Computed values

optB86b-vdW gives triclinic Hg2Pd2SSe3 (P1, #1) an atomic volume of 22.8 Å3/atom. HSE06 gives CdIBr (R3m) a theoretical lowest direct bandgap of 3.19 eV.